Relaxed structures from a DFT study of these cases:
- a 2-atom Mg cluster on bare θ-TaN(0001), ending in Ta
- a single Mg adatom on bare θ-TaN(0001), ending in Ta
- a 3-atom Mg cluster on bare θ-TaN(0001), ending in Ta
- a 4-atom Mg cluster on bare θ-TaN(0001), ending in Ta

They can include metastable forms and reference structures, such as a clean host or a free molecule. Learned potentials proposed many of the starting structures, and made any amorphous part.

A slab (MgN36Ta48), relaxed in PBEsol with the first 36 atoms held:
85
Lattice="10.1499 0 0 -5.0749 8.79 0 0 0 27.1" pbc="T T F"
Ta 0 0 2
Ta 5.075 0 2
Ta 2.537 1.465 2
Ta 7.612 1.465 2
Ta 0 2.93 2
Ta 5.075 2.93 2
Ta -2.538 4.395 2
Ta 2.537 4.395 2
Ta 0 5.86 2
Ta 5.075 5.86 2
Ta -2.538 7.325 2
Ta 2.537 7.325 2
N 3.383 0 3.44
N 8.458 0 3.44
N 0.846 1.465 3.44
N 5.921 1.465 3.44
N -1.692 2.93 3.44
N 3.383 2.93 3.44
N 0.846 4.395 3.44
N 5.921 4.395 3.44
N -1.692 5.86 3.44
N 3.383 5.86 3.44
N -4.229 7.325 3.44
N 0.846 7.325 3.44
Ta 0 0 4.88
Ta 5.075 0 4.88
Ta 2.537 1.465 4.88
Ta 7.612 1.465 4.88
Ta 0 2.93 4.88
Ta 5.075 2.93 4.88
Ta -2.538 4.395 4.88
Ta 2.537 4.395 4.88
Ta 0 5.86 4.88
Ta 5.075 5.86 4.88
Ta -2.538 7.325 4.88
Ta 2.537 7.325 4.88
N 3.383 -0.001 6.318
N 8.458 0 6.317
N 0.845 1.465 6.317
N 5.921 1.465 6.318
N -1.692 2.93 6.318
N 3.383 2.93 6.318
N 0.846 4.395 6.318
N 5.92 4.395 6.317
N -1.692 5.86 6.318
N 3.383 5.86 6.317
N -4.23 7.325 6.317
N 0.846 7.325 6.317
Ta 5.074 0.001 7.757
Ta 10.149 -0.001 7.755
Ta 2.538 1.465 7.757
Ta 7.612 1.465 7.758
Ta 0 2.93 7.757
Ta 5.074 2.929 7.757
Ta -2.537 4.395 7.757
Ta 2.537 4.395 7.758
Ta -0.001 5.86 7.757
Ta 5.074 5.861 7.755
Ta -2.537 7.325 7.758
Ta 2.538 7.325 7.755
N 3.387 0 9.169
N 8.453 0.007 9.167
N 0.851 1.474 9.16
N 5.918 1.468 9.169
N -1.694 2.933 9.169
N 3.381 2.926 9.169
N 0.843 4.391 9.169
N 5.926 4.385 9.16
N -1.688 5.859 9.169
N 3.378 5.852 9.168
N -4.22 7.325 9.168
N 0.835 7.325 9.161
Ta 0.013 0.022 10.605
Ta 2.534 1.466 10.622
Ta 7.61 1.466 10.626
Ta 0.002 2.929 10.622
Ta 5.077 2.931 10.622
Ta 2.537 4.394 10.626
Ta 7.609 4.394 10.622
Ta 5.089 5.837 10.604
Ta 0.001 5.862 10.622
Ta -2.537 7.324 10.626
Ta 2.511 7.326 10.605
Ta 0 8.787 10.622
Mg 4.237 7.313 12.906

A slab (MgN36Ta48, net moment 7.1 μB), relaxed in r2SCAN+rVV10 with the first 36 atoms held:
85
Lattice="10.1499 0 0 -5.0749 8.79 0 0 0 27.1" pbc="T T F"
Ta 0 0 2
Ta 5.075 0 2
Ta 2.537 1.465 2
Ta 7.612 1.465 2
Ta 0 2.93 2
Ta 5.075 2.93 2
Ta -2.538 4.395 2
Ta 2.537 4.395 2
Ta 0 5.86 2
Ta 5.075 5.86 2
Ta -2.538 7.325 2
Ta 2.537 7.325 2
N 3.383 0 3.44
N 8.458 0 3.44
N 0.846 1.465 3.44
N 5.921 1.465 3.44
N -1.692 2.93 3.44
N 3.383 2.93 3.44
N 0.846 4.395 3.44
N 5.921 4.395 3.44
N -1.692 5.86 3.44
N 3.383 5.86 3.44
N -4.229 7.325 3.44
N 0.846 7.325 3.44
Ta 0 0 4.88
Ta 5.075 0 4.88
Ta 2.537 1.465 4.88
Ta 7.612 1.465 4.88
Ta 0 2.93 4.88
Ta 5.075 2.93 4.88
Ta -2.538 4.395 4.88
Ta 2.537 4.395 4.88
Ta 0 5.86 4.88
Ta 5.075 5.86 4.88
Ta -2.538 7.325 4.88
Ta 2.537 7.325 4.88
N 3.383 0 6.324
N 8.458 0 6.322
N 0.846 1.466 6.323
N 5.921 1.465 6.324
N -1.692 2.93 6.324
N 3.383 2.93 6.324
N 0.846 4.395 6.324
N 5.921 4.394 6.323
N -1.692 5.86 6.324
N 3.383 5.86 6.323
N -4.229 7.325 6.322
N 0.845 7.325 6.323
Ta 5.074 0.001 7.769
Ta 10.149 -0.001 7.766
Ta 2.538 1.465 7.769
Ta 7.612 1.465 7.77
Ta 0 2.931 7.769
Ta 5.075 2.929 7.769
Ta -2.537 4.395 7.769
Ta 2.537 4.395 7.77
Ta -0.001 5.859 7.769
Ta 5.074 5.861 7.766
Ta -2.537 7.325 7.77
Ta 2.538 7.325 7.766
N 3.386 -0.001 9.186
N 8.454 0.007 9.183
N 0.851 1.475 9.176
N 5.92 1.467 9.186
N -1.694 2.932 9.186
N 3.381 2.928 9.186
N 0.845 4.392 9.186
N 5.926 4.385 9.175
N -1.689 5.86 9.186
N 3.379 5.852 9.183
N -4.221 7.325 9.183
N 0.834 7.325 9.176
Ta 0.013 0.023 10.63
Ta 5.089 5.837 10.629
Ta 2.511 7.325 10.63
Ta 2.534 1.468 10.652
Ta 7.611 1.466 10.657
Ta 0.004 2.929 10.652
Ta 5.079 2.931 10.652
Ta 2.537 4.395 10.657
Ta 7.609 4.392 10.652
Ta -0.001 5.864 10.652
Ta -2.538 7.324 10.657
Ta -0.001 8.786 10.652
Mg 4.235 7.315 12.937

A slab (MgN36Ta48), relaxed in RPBE with the first 36 atoms held:
85
Lattice="10.1499 0 0 -5.0749 8.79 0 0 0 27.1" pbc="T T F"
Ta 0 0 2
Ta 5.075 0 2
Ta 2.537 1.465 2
Ta 7.612 1.465 2
Ta 0 2.93 2
Ta 5.075 2.93 2
Ta -2.538 4.395 2
Ta 2.537 4.395 2
Ta 0 5.86 2
Ta 5.075 5.86 2
Ta -2.538 7.325 2
Ta 2.537 7.325 2
N 3.383 0 3.44
N 8.458 0 3.44
N 0.846 1.465 3.44
N 5.921 1.465 3.44
N -1.692 2.93 3.44
N 3.383 2.93 3.44
N 0.846 4.395 3.44
N 5.921 4.395 3.44
N -1.692 5.86 3.44
N 3.383 5.86 3.44
N -4.229 7.325 3.44
N 0.846 7.325 3.44
Ta 0 0 4.88
Ta 5.075 0 4.88
Ta 2.537 1.465 4.88
Ta 7.612 1.465 4.88
Ta 0 2.93 4.88
Ta 5.075 2.93 4.88
Ta -2.538 4.395 4.88
Ta 2.537 4.395 4.88
Ta 0 5.86 4.88
Ta 5.075 5.86 4.88
Ta -2.538 7.325 4.88
Ta 2.537 7.325 4.88
N 3.383 0 6.346
N 8.458 0 6.345
N 0.845 1.465 6.345
N 5.921 1.465 6.346
N -1.692 2.93 6.346
N 3.383 2.93 6.346
N 0.846 4.395 6.346
N 5.92 4.395 6.345
N -1.692 5.86 6.346
N 3.383 5.86 6.345
N -4.229 7.325 6.345
N 0.846 7.325 6.345
Ta 5.075 0 7.812
Ta 10.149 -0.001 7.811
Ta 2.538 1.465 7.812
Ta 7.612 1.465 7.814
Ta 0 2.93 7.812
Ta 5.074 2.93 7.812
Ta -2.537 4.395 7.812
Ta 2.537 4.395 7.814
Ta 0 5.86 7.812
Ta 5.074 5.861 7.811
Ta -2.537 7.325 7.814
Ta 2.538 7.325 7.811
N 0.851 1.473 9.244
N 5.925 4.387 9.244
N 0.836 7.325 9.244
N 3.387 0 9.252
N 8.454 0.007 9.25
N 5.919 1.468 9.252
N -1.694 2.934 9.252
N 3.381 2.926 9.252
N 0.843 4.392 9.252
N -1.688 5.86 9.252
N 3.379 5.853 9.25
N -4.221 7.325 9.25
Ta 0.011 0.02 10.72
Ta 2.535 1.466 10.736
Ta 7.611 1.468 10.739
Ta 0.002 2.929 10.736
Ta 5.077 2.931 10.736
Ta 2.536 4.393 10.739
Ta 7.61 4.394 10.736
Ta 5.086 5.84 10.719
Ta 0 5.863 10.736
Ta -2.535 7.325 10.739
Ta 2.514 7.325 10.72
Ta 0 8.788 10.735
Mg 4.233 7.319 13.084

A slab (Mg2N36Ta48), relaxed in PBEsol with the first 36 atoms held:
86
Lattice="10.1499 0 0 -5.0749 8.79 0 0 0 27.1" pbc="T T F"
Ta 0 0 2
Ta 5.075 0 2
Ta 2.537 1.465 2
Ta 7.612 1.465 2
Ta 0 2.93 2
Ta 5.075 2.93 2
Ta -2.538 4.395 2
Ta 2.537 4.395 2
Ta 0 5.86 2
Ta 5.075 5.86 2
Ta -2.538 7.325 2
Ta 2.537 7.325 2
N 3.383 0 3.44
N 8.458 0 3.44
N 0.846 1.465 3.44
N 5.921 1.465 3.44
N -1.692 2.93 3.44
N 3.383 2.93 3.44
N 0.846 4.395 3.44
N 5.921 4.395 3.44
N -1.692 5.86 3.44
N 3.383 5.86 3.44
N -4.229 7.325 3.44
N 0.846 7.325 3.44
Ta 0 0 4.88
Ta 5.075 0 4.88
Ta 2.537 1.465 4.88
Ta 7.612 1.465 4.88
Ta 0 2.93 4.88
Ta 5.075 2.93 4.88
Ta -2.538 4.395 4.88
Ta 2.537 4.395 4.88
Ta 0 5.86 4.88
Ta 5.075 5.86 4.88
Ta -2.538 7.325 4.88
Ta 2.537 7.325 4.88
N 3.383 0 6.317
N 0.845 1.463 6.318
N 5.92 1.467 6.317
N -1.692 2.93 6.317
N 3.383 2.93 6.318
N 0.845 4.395 6.318
N 5.921 4.395 6.318
N -1.69 5.86 6.318
N 3.382 5.861 6.318
N -4.229 7.326 6.318
N 0.847 7.325 6.318
N 3.382 8.789 6.318
Ta -0.001 -0.001 7.76
Ta 5.075 0.001 7.754
Ta 2.536 1.464 7.756
Ta 7.611 1.465 7.754
Ta 0 2.929 7.755
Ta 5.074 2.93 7.76
Ta -2.536 4.396 7.756
Ta 2.537 4.394 7.756
Ta 0 5.86 7.76
Ta 5.076 5.86 7.755
Ta -2.537 7.324 7.755
Ta 2.537 7.325 7.759
N 3.372 -0.001 9.159
N 8.463 0.005 9.167
N 0.843 1.458 9.17
N 5.914 1.477 9.169
N -1.686 2.939 9.159
N 3.381 2.923 9.165
N 0.835 4.39 9.167
N 5.927 4.393 9.165
N -1.685 5.859 9.17
N 3.386 5.854 9.161
N -4.22 7.331 9.167
N 0.839 7.324 9.167
Ta 5.045 0.011 10.599
Ta 2.524 1.454 10.623
Ta 7.617 1.496 10.6
Ta -0.005 2.916 10.62
Ta 5.064 2.949 10.643
Ta -2.522 4.401 10.623
Ta 2.537 4.374 10.607
Ta 5.094 5.85 10.606
Ta 0.015 5.867 10.64
Ta -2.523 7.322 10.62
Ta 2.545 7.312 10.637
Ta 5.061 8.78 10.64
Mg 1.721 8.731 12.934
Mg 3.38 5.879 12.963

A slab (Mg2N36Ta48), relaxed in PBEsol with the first 36 atoms held:
86
Lattice="10.1499 0 0 -5.0749 8.79 0 0 0 27.1" pbc="T T F"
Ta 0 0 2
Ta 5.075 0 2
Ta 2.537 1.465 2
Ta 7.612 1.465 2
Ta 0 2.93 2
Ta 5.075 2.93 2
Ta -2.538 4.395 2
Ta 2.537 4.395 2
Ta 0 5.86 2
Ta 5.075 5.86 2
Ta -2.538 7.325 2
Ta 2.537 7.325 2
N 3.383 0 3.44
N 8.458 0 3.44
N 0.846 1.465 3.44
N 5.921 1.465 3.44
N -1.692 2.93 3.44
N 3.383 2.93 3.44
N 0.846 4.395 3.44
N 5.921 4.395 3.44
N -1.692 5.86 3.44
N 3.383 5.86 3.44
N -4.229 7.325 3.44
N 0.846 7.325 3.44
Ta 0 0 4.88
Ta 5.075 0 4.88
Ta 2.537 1.465 4.88
Ta 7.612 1.465 4.88
Ta 0 2.93 4.88
Ta 5.075 2.93 4.88
Ta -2.538 4.395 4.88
Ta 2.537 4.395 4.88
Ta 0 5.86 4.88
Ta 5.075 5.86 4.88
Ta -2.538 7.325 4.88
Ta 2.537 7.325 4.88
N 3.382 0 6.32
N 8.459 0 6.319
N 0.845 1.463 6.319
N 5.921 1.465 6.318
N 3.383 2.929 6.319
N 8.457 2.93 6.317
N 0.846 4.396 6.317
N 5.921 4.394 6.317
N -1.692 5.861 6.319
N 3.382 5.86 6.317
N -4.23 7.327 6.319
N 0.846 7.325 6.318
Ta 0 0 7.759
Ta 5.075 0 7.757
Ta 2.538 1.464 7.76
Ta 7.612 1.465 7.758
Ta -0.001 2.931 7.752
Ta 5.074 2.928 7.756
Ta -2.537 4.396 7.757
Ta 2.538 4.394 7.757
Ta -0.001 5.862 7.756
Ta 5.074 5.86 7.751
Ta -2.537 7.326 7.761
Ta 2.537 7.325 7.757
N 3.387 0 9.176
N 8.454 0 9.171
N 0.853 1.466 9.166
N 5.914 1.464 9.166
N 3.383 2.925 9.173
N 8.449 2.937 9.166
N 0.852 4.407 9.158
N 5.927 4.383 9.157
N -1.692 5.865 9.173
N 3.374 5.853 9.166
N -4.222 7.324 9.166
N 0.839 7.327 9.165
Ta 5.074 0.001 10.62
Ta 2.531 1.473 10.636
Ta 7.601 1.463 10.619
Ta 5.074 2.92 10.623
Ta 0.018 2.965 10.587
Ta -2.54 4.398 10.629
Ta 2.534 4.392 10.629
Ta 5.093 5.824 10.586
Ta 0 5.87 10.623
Ta -2.544 7.318 10.636
Ta 2.524 7.328 10.617
Ta -5.058 8.789 10.643
Mg -0.618 1.583 12.957
Mg 4.432 7.192 12.954

A slab (Mg2N36Ta48, net moment 5.2 μB), relaxed in r2SCAN+rVV10 with the first 36 atoms held:
86
Lattice="10.1499 0 0 -5.0749 8.79 0 0 0 27.1" pbc="T T F"
Ta 0 0 2
Ta 5.075 0 2
Ta 2.537 1.465 2
Ta 7.612 1.465 2
Ta 0 2.93 2
Ta 5.075 2.93 2
Ta -2.538 4.395 2
Ta 2.537 4.395 2
Ta 0 5.86 2
Ta 5.075 5.86 2
Ta -2.538 7.325 2
Ta 2.537 7.325 2
N 3.383 0 3.44
N 8.458 0 3.44
N 0.846 1.465 3.44
N 5.921 1.465 3.44
N -1.692 2.93 3.44
N 3.383 2.93 3.44
N 0.846 4.395 3.44
N 5.921 4.395 3.44
N -1.692 5.86 3.44
N 3.383 5.86 3.44
N -4.229 7.325 3.44
N 0.846 7.325 3.44
Ta 0 0 4.88
Ta 5.075 0 4.88
Ta 2.537 1.465 4.88
Ta 7.612 1.465 4.88
Ta 0 2.93 4.88
Ta 5.075 2.93 4.88
Ta -2.538 4.395 4.88
Ta 2.537 4.395 4.88
Ta 0 5.86 4.88
Ta 5.075 5.86 4.88
Ta -2.538 7.325 4.88
Ta 2.537 7.325 4.88
N 3.382 0 6.322
N 8.457 -0.001 6.324
N 0.845 1.464 6.324
N 5.92 1.467 6.322
N -1.691 2.931 6.322
N 3.384 2.929 6.324
N 0.845 4.395 6.323
N 5.921 4.394 6.324
N -1.69 5.86 6.324
N 3.382 5.861 6.323
N -4.229 7.326 6.323
N 0.847 7.325 6.324
Ta 5.075 0.002 7.765
Ta 2.536 1.464 7.768
Ta 7.611 1.466 7.765
Ta 0 2.929 7.767
Ta 5.074 2.93 7.772
Ta -2.536 4.396 7.768
Ta 2.536 4.394 7.766
Ta 0.001 5.86 7.772
Ta 5.076 5.86 7.766
Ta -2.537 7.324 7.767
Ta 2.537 7.326 7.77
Ta -5.075 8.789 7.772
N 3.373 -0.001 9.176
N 8.463 0.005 9.184
N 0.843 1.459 9.189
N 5.914 1.476 9.187
N -1.686 2.938 9.176
N 3.381 2.923 9.182
N 0.836 4.39 9.184
N 5.928 4.393 9.182
N -1.685 5.859 9.189
N 3.387 5.854 9.178
N -4.22 7.331 9.184
N 0.838 7.323 9.184
Ta 5.041 0.01 10.626
Ta 7.62 1.499 10.626
Ta 2.538 4.371 10.631
Ta 5.096 5.847 10.63
Ta 2.521 1.454 10.655
Ta -0.004 2.918 10.652
Ta 5.064 2.949 10.676
Ta -2.52 4.403 10.655
Ta 0.015 5.869 10.67
Ta -2.525 7.322 10.652
Ta 2.545 7.312 10.662
Ta 5.06 8.781 10.67
Mg 3.384 5.867 12.998
Mg 1.716 8.743 12.962

A slab (Mg2N36Ta48), relaxed in RPBE with the first 36 atoms held:
86
Lattice="10.1499 0 0 -5.0749 8.79 0 0 0 27.1" pbc="T T F"
Ta 0 0 2
Ta 5.075 0 2
Ta 2.537 1.465 2
Ta 7.612 1.465 2
Ta 0 2.93 2
Ta 5.075 2.93 2
Ta -2.538 4.395 2
Ta 2.537 4.395 2
Ta 0 5.86 2
Ta 5.075 5.86 2
Ta -2.538 7.325 2
Ta 2.537 7.325 2
N 3.383 0 3.44
N 8.458 0 3.44
N 0.846 1.465 3.44
N 5.921 1.465 3.44
N -1.692 2.93 3.44
N 3.383 2.93 3.44
N 0.846 4.395 3.44
N 5.921 4.395 3.44
N -1.692 5.86 3.44
N 3.383 5.86 3.44
N -4.229 7.325 3.44
N 0.846 7.325 3.44
Ta 0 0 4.88
Ta 5.075 0 4.88
Ta 2.537 1.465 4.88
Ta 7.612 1.465 4.88
Ta 0 2.93 4.88
Ta 5.075 2.93 4.88
Ta -2.538 4.395 4.88
Ta 2.537 4.395 4.88
Ta 0 5.86 4.88
Ta 5.075 5.86 4.88
Ta -2.538 7.325 4.88
Ta 2.537 7.325 4.88
N 3.383 0 6.345
N 8.458 -0.001 6.346
N 0.845 1.464 6.346
N 5.92 1.466 6.345
N -1.692 2.93 6.345
N 3.383 2.93 6.347
N 0.845 4.395 6.346
N 5.92 4.395 6.347
N -1.691 5.86 6.346
N 3.383 5.861 6.345
N -4.229 7.325 6.346
N 0.846 7.325 6.346
Ta 5.075 0.001 7.81
Ta 10.149 -0.001 7.815
Ta 2.536 1.464 7.811
Ta 7.612 1.465 7.81
Ta 0 2.929 7.81
Ta 5.075 2.93 7.816
Ta -2.537 4.395 7.811
Ta 2.537 4.394 7.811
Ta 0.001 5.86 7.815
Ta 5.075 5.86 7.811
Ta -2.537 7.325 7.81
Ta 2.537 7.325 7.813
N 3.374 -0.001 9.244
N -1.687 2.937 9.244
N 3.382 2.924 9.25
N 5.927 4.393 9.25
N 3.385 5.856 9.246
N 8.461 0.003 9.251
N 0.843 1.459 9.254
N 5.915 1.475 9.252
N 0.837 4.391 9.25
N -1.685 5.859 9.254
N -4.221 7.33 9.25
N 0.841 7.324 9.25
Ta 5.049 0.011 10.715
Ta 2.525 1.455 10.736
Ta 7.615 1.493 10.715
Ta -0.004 2.918 10.732
Ta -2.523 4.4 10.736
Ta 2.536 4.377 10.723
Ta 5.09 5.852 10.722
Ta -2.525 7.322 10.732
Ta 5.064 2.948 10.758
Ta 0.012 5.864 10.752
Ta 2.545 7.312 10.751
Ta 5.065 8.781 10.752
Mg 1.731 8.72 13.125
Mg 3.379 5.871 13.151

A slab (Mg3N36Ta48), relaxed in PBEsol with the first 36 atoms held:
87
Lattice="10.1499 0 0 -5.0749 8.79 0 0 0 27.1" pbc="T T F"
Ta 0 0 2
Ta 5.075 0 2
Ta 2.537 1.465 2
Ta 7.612 1.465 2
Ta 0 2.93 2
Ta 5.075 2.93 2
Ta -2.538 4.395 2
Ta 2.537 4.395 2
Ta 0 5.86 2
Ta 5.075 5.86 2
Ta -2.538 7.325 2
Ta 2.537 7.325 2
N 3.383 0 3.44
N 8.458 0 3.44
N 0.846 1.465 3.44
N 5.921 1.465 3.44
N -1.692 2.93 3.44
N 3.383 2.93 3.44
N 0.846 4.395 3.44
N 5.921 4.395 3.44
N -1.692 5.86 3.44
N 3.383 5.86 3.44
N -4.229 7.325 3.44
N 0.846 7.325 3.44
Ta 0 0 4.88
Ta 5.075 0 4.88
Ta 2.537 1.465 4.88
Ta 7.612 1.465 4.88
Ta 0 2.93 4.88
Ta 5.075 2.93 4.88
Ta -2.538 4.395 4.88
Ta 2.537 4.395 4.88
Ta 0 5.86 4.88
Ta 5.075 5.86 4.88
Ta -2.538 7.325 4.88
Ta 2.537 7.325 4.88
N 3.383 0 6.316
N 8.46 0.002 6.318
N 0.844 1.466 6.318
N 5.921 1.465 6.319
N 3.383 2.933 6.318
N 8.458 2.928 6.318
N 0.846 4.395 6.319
N 5.919 4.394 6.318
N -1.692 5.86 6.316
N 3.385 5.859 6.318
N -4.229 7.325 6.319
N 0.846 7.325 6.316
Ta 0.001 0 7.76
Ta 5.075 0.001 7.756
Ta 2.536 1.468 7.753
Ta 7.613 1.464 7.76
Ta -0.001 2.93 7.76
Ta 5.074 2.93 7.76
Ta 2.537 4.396 7.76
Ta 7.611 4.393 7.753
Ta 0.001 5.859 7.756
Ta 5.075 5.86 7.76
Ta -2.539 7.325 7.756
Ta 2.54 7.325 7.752
N 3.379 0.008 9.159
N 8.467 0.009 9.169
N 0.833 1.469 9.168
N 5.922 1.467 9.168
N 3.387 2.943 9.169
N 8.462 2.918 9.169
N 0.846 4.394 9.169
N 5.908 4.392 9.169
N -1.696 5.853 9.158
N 3.392 5.851 9.168
N 0.855 7.326 9.159
N 5.919 7.325 9.169
Ta 0.011 0.002 10.643
Ta 5.075 0.001 10.619
Ta 2.526 1.484 10.588
Ta 7.608 1.455 10.643
Ta -0.007 2.939 10.642
Ta 5.068 2.921 10.643
Ta 2.533 4.406 10.643
Ta 7.601 4.376 10.588
Ta 0 5.86 10.62
Ta 5.086 5.859 10.642
Ta -2.538 7.325 10.62
Ta 2.56 7.325 10.588
Mg 3.318 0.117 13.018
Mg -1.756 5.741 13.018
Mg 0.981 7.328 13.018

A slab (Mg3N36Ta48), relaxed in PBEsol with the first 36 atoms held:
87
Lattice="10.1499 0 0 -5.0749 8.79 0 0 0 27.1" pbc="T T F"
Ta 0 0 2
Ta 5.075 0 2
Ta 2.537 1.465 2
Ta 7.612 1.465 2
Ta 0 2.93 2
Ta 5.075 2.93 2
Ta -2.538 4.395 2
Ta 2.537 4.395 2
Ta 0 5.86 2
Ta 5.075 5.86 2
Ta -2.538 7.325 2
Ta 2.537 7.325 2
N 3.383 0 3.44
N 8.458 0 3.44
N 0.846 1.465 3.44
N 5.921 1.465 3.44
N -1.692 2.93 3.44
N 3.383 2.93 3.44
N 0.846 4.395 3.44
N 5.921 4.395 3.44
N -1.692 5.86 3.44
N 3.383 5.86 3.44
N -4.229 7.325 3.44
N 0.846 7.325 3.44
Ta 0 0 4.88
Ta 5.075 0 4.88
Ta 2.537 1.465 4.88
Ta 7.612 1.465 4.88
Ta 0 2.93 4.88
Ta 5.075 2.93 4.88
Ta -2.538 4.395 4.88
Ta 2.537 4.395 4.88
Ta 0 5.86 4.88
Ta 5.075 5.86 4.88
Ta -2.538 7.325 4.88
Ta 2.537 7.325 4.88
N 3.382 0.002 6.319
N 0.845 1.466 6.32
N 5.921 1.466 6.317
N -1.691 2.93 6.319
N 3.383 2.93 6.32
N 0.845 4.395 6.32
N 5.923 4.395 6.319
N -1.691 5.86 6.319
N 3.383 5.861 6.32
N -4.229 7.324 6.317
N 0.846 7.324 6.32
N 3.382 8.788 6.319
Ta 5.073 0.001 7.754
Ta 10.148 -0.001 7.754
Ta 2.537 1.466 7.762
Ta 7.613 1.464 7.754
Ta 0 2.929 7.758
Ta 5.075 2.932 7.755
Ta -2.538 4.395 7.761
Ta 2.539 4.395 7.758
Ta 0 5.861 7.758
Ta 5.076 5.858 7.755
Ta -2.537 7.326 7.754
Ta 2.537 7.324 7.762
N 3.378 0.013 9.171
N 0.849 1.461 9.167
N 5.917 1.476 9.155
N 3.389 2.929 9.173
N 8.449 2.933 9.169
N 0.852 4.395 9.162
N 5.928 4.395 9.173
N -1.701 5.857 9.169
N 3.389 5.862 9.173
N 0.848 7.329 9.168
N 5.917 7.315 9.155
N 3.378 8.777 9.171
Ta 5.079 0.039 10.605
Ta 2.523 1.474 10.649
Ta 7.584 1.459 10.603
Ta 0.016 2.931 10.631
Ta 5.088 2.938 10.622
Ta -2.515 4.396 10.645
Ta 2.552 4.395 10.619
Ta 0.016 5.86 10.631
Ta 5.088 5.852 10.622
Ta -2.566 7.331 10.603
Ta 2.523 7.317 10.649
Ta 5.079 8.752 10.604
Mg -0.799 1.533 12.943
Mg -0.797 7.257 12.943
Mg 0.715 4.395 13.016

A slab (Mg3N36Ta48), relaxed in PBEsol with the first 36 atoms held:
87
Lattice="10.1499 0 0 -5.0749 8.79 0 0 0 27.1" pbc="T T F"
Ta 0 0 2
Ta 5.075 0 2
Ta 2.537 1.465 2
Ta 7.612 1.465 2
Ta 0 2.93 2
Ta 5.075 2.93 2
Ta -2.538 4.395 2
Ta 2.537 4.395 2
Ta 0 5.86 2
Ta 5.075 5.86 2
Ta -2.538 7.325 2
Ta 2.537 7.325 2
N 3.383 0 3.44
N 8.458 0 3.44
N 0.846 1.465 3.44
N 5.921 1.465 3.44
N -1.692 2.93 3.44
N 3.383 2.93 3.44
N 0.846 4.395 3.44
N 5.921 4.395 3.44
N -1.692 5.86 3.44
N 3.383 5.86 3.44
N -4.229 7.325 3.44
N 0.846 7.325 3.44
Ta 0 0 4.88
Ta 5.075 0 4.88
Ta 2.537 1.465 4.88
Ta 7.612 1.465 4.88
Ta 0 2.93 4.88
Ta 5.075 2.93 4.88
Ta -2.538 4.395 4.88
Ta 2.537 4.395 4.88
Ta 0 5.86 4.88
Ta 5.075 5.86 4.88
Ta -2.538 7.325 4.88
Ta 2.537 7.325 4.88
N 3.382 -0.001 6.32
N 8.459 0 6.319
N 0.846 1.465 6.321
N 5.92 1.465 6.318
N -1.692 2.931 6.319
N 3.383 2.929 6.32
N 0.845 4.394 6.319
N 5.922 4.394 6.318
N -1.693 5.86 6.319
N 3.382 5.861 6.318
N -4.228 7.327 6.319
N 0.846 7.325 6.319
Ta 0.002 0.001 7.759
Ta 2.537 1.466 7.762
Ta 7.613 1.466 7.753
Ta 0 2.929 7.759
Ta 5.074 2.93 7.756
Ta -2.537 4.394 7.759
Ta 2.536 4.394 7.755
Ta -0.001 5.861 7.756
Ta 5.074 5.86 7.75
Ta -2.537 7.327 7.759
Ta 2.537 7.325 7.756
Ta 0 8.789 7.756
N 3.381 0.006 9.172
N 0.847 1.47 9.18
N 5.92 1.473 9.159
N -1.685 2.932 9.169
N 3.375 2.931 9.173
N 0.848 4.387 9.167
N 5.918 4.391 9.163
N -1.692 5.858 9.168
N 3.37 5.861 9.162
N 0.851 7.319 9.171
N 5.916 7.33 9.164
N 3.394 8.78 9.166
Ta 5.096 0.034 10.611
Ta 7.634 1.446 10.597
Ta 2.545 1.472 10.64
Ta 0 2.923 10.63
Ta 5.07 2.939 10.623
Ta -2.529 4.412 10.648
Ta 2.527 4.39 10.623
Ta 0.005 5.848 10.609
Ta 5.052 5.86 10.583
Ta -2.548 7.339 10.637
Ta 2.542 7.318 10.632
Ta 5.07 8.783 10.636
Mg 6.951 2.817 12.995
Mg 6.586 5.98 13.027
Mg -0.834 7.448 12.973
